Simulation summary

formula; symmetry; system; method; remark; result
SnInLa14; P4/mmm, #123; neutral La vacancy (V(La)) (site 4 of 5), supercell of 32 atoms; TM; -; DOS within ~0.4 eV of E_F 1.460 states/eV per atom
Al2CuPt2Ti; P2/m, #10; neutral Ti antisite on the Pt site (Ti(Pt)) (13-fold site), 36-atom cell, chemical potentials of the pure elements; SOGGA; doubtful: it includes the strain energy of another functional's geometry; defect formation enthalpy ΔH_f 0.7 eV
Pt8In; I4/mmm; (100) surface, 16.8 Å film; MACE-MPA-0 (machine-learned potential); -; surface energy σ 1.9 J/m²
Ti5Si3; P63/mcm, #193; Co replacing Si (Co(Si)), substituted fraction x = 1/12; SOGGA11; -; DOS within ~0.4 eV of E_F 0.899 states/eV per atom
1T-NbS2; -; Au replacing Nb (Au(Nb)), substituted fraction x = 1/9; HSEsol; -; DOS within ~0.4 eV of E_F 0.345 states/eV per atom
InCuTe2; I-42d, #122; Sr replacing In (Sr(In)), substituted fraction x = 1/8; BEEF-vdW; doubtful: it includes the strain energy of another functional's geometry; energy of substitution -1.4 eV
PbO2; Pnma, #62; (001)-oriented surface, 5.6 Å thin film; BEEF-vdW; -; ionization energy 7.5 eV
Hg6SSe5; Cm, #8; neutral Se vacancy (V(Se)) (site 4 of 5), 24-atom cell, chemical potentials of the pure elements; r²SCAN; doubtful: it includes the strain energy of another functional's geometry; defect formation enthalpy ΔH_f 1.2 eV